Simulation summary

Compound & Space group & Functional & Remark & Magnetic moment per atom [μB/atom] \\
\hline
tetragonal AsO$_{4}$Sc & #88 & r²SCAN+rVV10 & - & 0.00 \\
triclinic Dy$_{6}$LaO$_{36}$Pr$_{17}$ & #1 & DFT (r2SCAN) & 4f moments left out & 0.00 \\
monoclinic Sc$_{6}$Se$_{2}$Te$_{3}$ & #12 & DFT (r2SCAN) & - & 0.00 \\
monoclinic AsC$_{8}$La$_{8}$Zn$_{7}$ & #8 & DFT (r2SCAN) & - & 0.00 \\
rhombohedral AsCuGeS & #160 & r²SCANh & - & 0.00 \\
B2 PdSc & - & DFT (r2SCAN) & - & 0.00 \\
triclinic CaP$_{10}$Si$_{7}$ & #1 & DFT (r2SCAN) & - & 0.00 \\
TmPt2Cu & P4/mmm & DFT (r2SCAN) & 4f moments left out & 0.00 \\
hexagonal B$_{2}$Ir$_{3}$La & #191 & DFT (r2SCAN) & - & 0.00 \\
cubic CeCrF$_{6}$ & #225 & r²SCAN+U & the magnetic order is undecided & 0.00 \\
Y2GaAs & Cmcm & r²SCAN+rVV10 & - & 0.00 \\
Ba3SiI2 & Fddd & r²SCAN+rVV10 & - & 0.00 \\
tetragonal O$_{48}$SbSr$_{16}$Ta$_{7}$Y$_{8}$ & #87 & DFT (r2SCAN) & - & 0.00 \\
cubic CaNb$_{2}$O$_{6}$ & #200 & hybrid DFT (HSE06) & - & 0.00 \\
orthorhombic GdSn$_{2}$ & #63 & DFT (r2SCAN) & - & 0.00 \\
orthorhombic AgSeY$_{2}$ & #63 & DFT (r2SCAN) & - & 0.00 \\
trigonal Ir$_{2}$NiO$_{6}$ & #150 & DFT (r2SCAN) & - & 0.19 \\
tetragonal CaGe$_{3}$Rh$_{4}$Sc$_{2}$ & #115 & DFT (r2SCAN) & - & 0.00 \\
tetragonal HgSbTl$_{2}$ & #123 & r²SCAN+rVV10 & - & 0.00 \\
tetragonal Ga$_{7}$Mn$_{9}$ & #99 & DFT (r2SCAN) & - & 0.27 \\
triclinic Ga$_{15}$NbO$_{32}$Sn$_{8}$ & #1 & DFT (r2SCAN) & - & 0.00 \\
orthorhombic CuGdIr & #74 & r²SCAN+rVV10 & the magnetic order is undecided & 2.38 \\
AgInTeSe & I212121 & HSE06+D3 & - & 0.00 \\
rhombohedral La$_{2}$MgNiO$_{6}$ & #148 & r²SCAN+U & - & 0.00 \\
rhombohedral Hf$_{3}$N & #167 & DFT (r2SCAN) & - & 0.00 \\
orthorhombic Cd$_{2}$MgSe$_{3}$ & #44 & DFT (r2SCAN) & - & 0.00 \\
rhombohedral CsHoS$_{2}$ & #166 & r²SCAN+rVV10 & 4f moments left out & 0.00 \\
orthorhombic RhSbTm & #62 & DFT (r2SCAN) & 4f moments left out & 0.00 \\
orthorhombic HfN$_{4}$Zr$_{2}$ & #62 & hybrid DFT (HSE06) & - & 0.00 \\
tetragonal I$_{5}$InSn$_{2}$ & #140 & DFT (r2SCAN) & - & 0.00 \\
rhombohedral NbSeTe & #160 & optB86b-vdW & - & 0.00 \\
monoclinic LiO$_{8}$Pa$_{3}$ & #5 & DFT (r2SCAN) & - & 0.00 \\